crystal; space group; system; method; remark; smallest-magnitude principal value of the ⁷Li hyperfine tensor [MHz]; intermediate-magnitude principal component of the ⁷Li HFC tensor [MHz]; largest-magnitude principal value of the ⁷Li hyperfine tensor [MHz]
wurtzite gallium(III) nitride; P6_3mc, hexagonal; point defect Li_Ga, charge +1, spin 3/2, about Cs symmetry, nucleus: Li with 4 N at 1.95 to 2.20 Å, part of the defect, 2.13 Å from the atom with the most spin; HSE; "a lower, rearranged state exists; the ground state is unsure"; -1.52; -2.13; -3.94
InGaZnO4 (IGZO); P2/m, monoclinic; F_O-Li_Zn associate, Ga and Zn ordered in rows, charge +1, spin 1/2, on the O site with 3 In and 1 Zn at a mean 2.12 Å, about Cs symmetry, nucleus: Li with 4 O at 1.90 to 2.13 Å and 1 F at 2.08 Å, part of the defect, 2.13 Å from the atom with the most spin; HSE; -; 2.51; -3.72; -4.28